Calculated properties

CuAg₂Co (P4mm, No. 99) by DFT (PBEsol) → formation energy 0.24 eV/atom
MoWTa (Fmm2, No. 42) by DFT (PBEsol) → formation energy -0.08 eV/atom
InKTe₂ (I4/mcm, No. 140) by DFT (r2SCAN) (remark: doubtful: it includes the strain energy of another functional's geometry) → formation energy -0.88 eV/atom
ZrHfS₂Se₂ (Cm, No. 8) by DFT-LDA (remark: doubtful: it includes the strain energy of another functional's geometry) → formation energy -1.52 eV/atom
CdPbSSe (P3m1, No. 156) by DFT (r2SCAN) → formation energy -0.62 eV/atom
In2Al2BAs5 (Cm) by PET-MAD-S 1.6+D3(BJ) (machine-learned potential) → formation energy -0.28 eV/atom
LaNiBN (P4/nmm) by DFT (PBEsol) → formation energy -1.02 eV/atom
Rb₂SiF₆ (Fm3̄m, No. 225) by DFT (PBEsol) (remark: doubtful: it includes the strain energy of another functional's geometry) → formation energy -3.16 eV/atom; vs observed: formation enthalpy = -678.4 kcal/mol, or -3.269 eV/atom (298 K)
Bi₂AsSbSe₃Te₃, two-dimensional (2D) nanosheet by revPBE (remark: doubtful: it includes the strain energy of another functional's geometry) → formation energy -0.16 eV/atom
AlIn3Ga2P2Sb4 (C2) by PET-MAD-S 1.6 (machine-learned potential) → formation energy -0.27 eV/atom
PbSnSi₂CGe₃ (Pm, No. 6) by PBE+D3(BJ) (remark: doubtful: it includes the strain energy of another functional's geometry) → formation energy 0.38 eV/atom
SnTiSr₂O₆ (P4/mmm, No. 123) by DFT (r2SCAN) (remark: doubtful: it includes the strain energy of another functional's geometry) → formation energy -2.99 eV/atom
AlGa₂InSb₄ (Cm, No. 8) by DFT (PBEsol) (remark: doubtful: it includes the strain energy of another functional's geometry) → formation energy -0.10 eV/atom
MoO₂Cl₂ (Pmc2₁, No. 26) by DFT (r2SCAN) (remark: doubtful: it includes the strain energy of another functional's geometry) → formation energy -1.63 eV/atom; vs observed: MoO2Cl2 (phase not stated): formation enthalpy = -717.1 kJ/mol (298 K)
epsilon-TaN (P6̄2m, No. 189) by DFT-LDA → formation energy -1.54 eV/atom; vs observed: TaN (phase not stated): formation enthalpy = -58.2 kcal/mol (298 K)
In2GaP2As (Imm2) by PET-OMat-S (machine-learned potential) → formation energy -0.28 eV/atom
WGeSi (I4mm) by DFT (PBE) → formation energy -0.10 eV/atom
Zn₄Li₄As₃P (P4̄3m, No. 215) by DFT (PBE) → formation energy -0.53 eV/atom
LaScO3 (C2/m) by DFT (PBEsol) → formation energy -3.56 eV/atom
OsCaSrH₆ (F4̄3m, No. 216) by SCAN (remark: doubtful: it includes the strain energy of another functional's geometry) → formation energy -0.69 eV/atom
AlMn₃ (Fm3̄m, No. 225) by MACE-MPA-0 (machine-learned potential) (remark: not the ground state) → formation energy -0.13 eV/atom
MoSeTe (C2/m), sheet, 1 layer by PET-MAD-S 1.6 (machine-learned potential) (remark: doubtful: it includes the strain energy of another functional's geometry) → formation energy -0.50 eV/atom
SnGeSb4Te8 (C2/m), sheet, 1 layer by PET-MAD-S 1.6 (machine-learned potential) (remark: doubtful: it includes the strain energy of another functional's geometry) → formation energy -0.13 eV/atom
Mo2Pt3Au3 (P4mm) by DFT (PBE) → formation energy 0.23 eV/atom
Cs4Pb2SnGeI12 (Pm) by DFT-LDA → formation energy -1.27 eV/atom
Mn3TiNb2P6 (P-31m) by DFT (PBE) → formation energy -0.78 eV/atom
Al₉Nb₂TaTi₄ (Pmmm, No. 47) by MACE-MPA-0 (machine-learned potential) → formation energy -0.36 eV/atom
In₃AlHg₂Se₈ (C2, No. 5) by DFT (PBEsol) → formation energy -0.49 eV/atom
Mg₆AsP₂Br₃ (R32, No. 155) by DFT (PBE) → formation energy -0.77 eV/atom
AgTeSe2 (I4/mmm) by DFT (r2SCAN) (remark: doubtful: it includes the strain energy of another functional's geometry) → formation energy 0.00 eV/atom
AlScO₃ (C2/m, No. 12) by DFT (PBE) → formation energy -3.17 eV/atom
NbPS (Immm, No. 71) by PET-OMAD-S (machine-learned potential) → formation energy -0.95 eV/atom